Calculated properties

CuAu-ordered Ga0.5Al0.5As (P-4m2) by r2SCAN+rVV10 => largest longitudinal-mode acousto-optic figure of merit 29.40 10⁻¹⁵ s³/kg, largest Brillouin scattering figure of merit n⁷p²/ρv 466.2 10⁻⁹ m² s/kg, pressure derivative of the average refractive index (dn/dP) -15.88 10⁻³ per GPa, largest stress-optical coefficient 17.44 per TPa
orthorhombic platinum titanium oxide (PtTiO4) (Pnma), temperature: 300 by r²SCAN => c-axis lattice thermal conductivity at 300 K from the Boltzmann transport equation with r2SCAN 1.74 W/m·K